BH3 on am-SiO2 with a surface OH concentration of 4.1×10¹⁴ cm⁻², coverage 0.69 per nm², reacted: split into BH2 (on O) and H (on Si), 1 B-H bond opened | RPBE-D3//r²SCAN+rVV10 (remark: the same calculation in r2SCAN+rVV10 missed its lab check; one small patch, and a learned potential made the glass; counts from the monomer, though the vapour can be largely dimers; the surface is metastable, as it has a lower form; other products may be lower) | reactive adsorption energy relative to the gas-phase molecule (negative = exothermic) -1.46 eV
CoCp(CO)2 adsorbed on bare C54-TiSi2(001), coverage 0.64 per nm², reacted: split into CoC5H5 (on Si and Ti), CO (on Ti) and CO (on Si and Ti), 2 Co-C bonds opened | rev-vdW-DF2 (remark: not checked against measurements; the thin slab distorts; the surface is metastable, as it has a lower form; other products may be lower) | reactive adsorption energy relative to the gas-phase molecule (negative = exothermic) -3.49 eV
AlMe3 adsorbed on chlorinated α-Al2O3(0001), with 5.1 terminal Cl and 5.1 bridging OH per nm², coverage 0.73 per nm², reacted: split into AlC2H6Cl (with Cl from the surface, on Cl) and CH3 (on Al), 1 Al-C bond opened | RPBE-D3//r²SCAN+rVV10 (remark: not checked against measurements; counts from the monomer, though the vapour can be largely dimers; other products may be lower) | reactive adsorption energy relative to the gas-phase molecule (negative = exothermic) -0.70 eV
atomic F adsorbed on hydroxylated MgO(111), with 13.1 bridging OH per nm², coverage 1.09 per nm², reacted: on 3 Mg, HO came loose from the slab, and in the surface 3 Mg-O bonds opened | rev-vdW-DF2//r²SCAN+rVV10 (remark: not checked against measurements; other products may be lower) | reactive adsorption energy relative to the gas-phase molecule (negative = exothermic) -2.54 eV
acetylacetone (enol) adsorbed on bare wurtzite ZnO(10-10), coverage 0.75 per nm², reacted: split into C5H7O2 (on Zn) and H (on O), 1 O-H bond opened | r²SCAN+rVV10 (remark: other products may be lower) | reactive adsorption energy relative to the gas-phase molecule (negative = exothermic) -2.42 eV
PhSH adsorbed on bare β-Mo2N(001), coverage 0.69 per nm², reacted: split into C6H5S (on Mo) and H (on Mo), 1 S-H bond opened | vdW-DF2 (remark: the same calculation in r2SCAN+rVV10 missed its lab check; the surface is metastable, as it has a lower form; other products may be lower) | reactive adsorption energy relative to the gas-phase molecule (negative = exothermic) -2.40 eV
BCl3 on the bare ruthenium (0001) surface, coverage 0.99 per nm², reacted: split into BCl2 (on Ru) and Cl (on Ru), 1 B-Cl bond opened | r²SCAN+rVV10 (remark: this method missed its lab check; other products may be lower) | reactive adsorption energy relative to the gas-phase molecule (negative = exothermic) -2.94 eV
Si(nPr)Cl3 adsorbed on bare Co(0001), coverage 1.19 per nm², reacted: split into SiC3H7Cl (on Co) and 2 × Cl (on Co), 2 Si-Cl bonds opened | rev-vdW-DF2 (remark: the same calculation in r2SCAN+rVV10 missed its lab check; other products may be lower) | reactive adsorption energy relative to the gas-phase molecule (negative = exothermic) -2.41 eV
HBr on clean Ta-terminated θ-TaN(0001), coverage 1.12 per nm², reacted: split into Br (on Ta) and H (on Ta), 1 Br-H bond opened | r²SCAN+rVV10 (remark: this method missed its lab check; the surface is metastable, as it has a lower form; other products may be lower) | reactive adsorption energy relative to the gas-phase molecule (negative = exothermic) -4.64 eV
CF2 adsorbed on Si(100)-(2×1), with one F on each dimer atom, coverage 0.85 per nm², reacted: its C on 2 Si, inserted into a surface bond, and in the surface 1 Si-Si bond opened | ωB97M-V//r²SCAN+rVV10 (remark: not checked against measurements; other products may be lower) | reactive adsorption energy relative to the gas-phase molecule (negative = exothermic) -2.49 eV
Hf(NEtMe)4 adsorbed on hydroxylated monoclinic ZrO2(-111), with 4.5 bridging OH per nm², coverage 0.75 per nm², reacted: HfC12H33N4 (with H from the surface, on O and Zr) | rev-vdW-DF2//r²SCAN+rVV10 (remark: not checked against measurements; other products may be lower) | reactive adsorption energy relative to the gas-phase molecule (negative = exothermic) -2.04 eV
SiH2(NEt2)2 adsorbed on bare anatase TiO2(101), coverage 0.52 per nm², reacted: its Si on 1 O, rearranged, and in the adsorbate 1 Si-H bond opened and 1 N-H bond formed | RPBE-D3//r²SCAN+rVV10 (remark: not checked against measurements; electrons probably enter the slab's conduction band, so it's sensitive to the cell and method; other products may be lower) | reactive adsorption energy relative to the gas-phase molecule (negative = exothermic) -2.11 eV
AlMe2(OiPr) adsorbed on Si0.5Ge0.5(100)-(2×1), with one Cl on each dimer atom, coverage 0.82 per nm², reacted: split into AlC4H10OCl (with Cl from the surface, unbound) and CH3 (on Ge), 1 Al-C bond opened | rev-vdW-DF2//r²SCAN+rVV10 (remark: not checked against measurements; one random arrangement of the alloy; counts from the monomer, though the vapour can be largely dimers; other products may be lower) | reactive adsorption energy relative to the gas-phase molecule (negative = exothermic) -1.42 eV
hexafluorobutadiene adsorbed on fluorinated monoclinic HfO2(001), with 7.6 bridging F per nm², coverage 0.95 per nm², reacted: split into C4F5 (on Hf and O) and F (on Hf), 1 C-F bond opened | r²SCAN+rVV10 (remark: not checked against measurements; one of several forms of this termination; the surface is metastable, as it has a lower form; other products may be lower) | reactive adsorption energy relative to the gas-phase molecule (negative = exothermic) -2.27 eV
SiHCl3 over fluorinated β-Ga2O3(010) bearing F at 2.9 nm⁻² in terminal and 8.7 nm⁻² in bridging sites, coverage 0.73 per nm², reacted: split into SiHFCl2 (with F from the surface, on Ga) and Cl (on Ga), 1 Si-Cl bond opened | HSE06-D3//r²SCAN+rVV10 (remark: not checked against measurements; the surface is metastable, as it has a lower form; other products may be lower) | reactive adsorption energy relative to the gas-phase molecule (negative = exothermic) -1.60 eV
hexafluorobutadiene adsorbed on hydroxylated bixbyite Y2O3(111), with 3.1 bridging OH per nm², coverage 0.52 per nm², reacted: split into C4F5 (on O and Y) and F (on Y), 1 C-F bond opened | rev-vdW-DF2//r²SCAN+rVV10 (remark: not checked against measurements; other products may be lower) | reactive adsorption energy relative to the gas-phase molecule (negative = exothermic) -3.61 eV